{"compound": "Co", "space_group": "No. 225", "system": "Ru_Co-O_i pair, 108-atom host supercell", "method": "r²SCAN", "d(Ru–O) in the lowest-energy structure found [Å]": 3.07}
{"compound": "protonolysis reaction RuF5(g) + HCOOH(g) → Ru(HCOO)F4(g) + HF(g)", "method": "ωB97X-D3(BJ)", "Ru-O distance (new bond, first product) [Å]": 2.05, "Ru–O Mayer bond order in the first product (new bond)": 1.21, "Hirshfeld partial charge on the Ru atom of the first product [e]": 0.95, "d(H–F) of the new bond in the second product [Å]": 0.93, "Mayer's bond order for the new hydrogen-fluorine bond in the second-listed product": 0.97}
{"compound": "bimolecular gas-phase O-transfer step from RuCl4 + N2O to RuOCl4 + N2", "method": "ωB97X-D3(BJ)", "Ru-O distance (new bond, first product) [Å]": 1.59, "Ru–O Mayer bond order in the first product (new bond)": 1.93, "Hirshfeld partial charge on the Ru atom of the first product [e]": 0.69}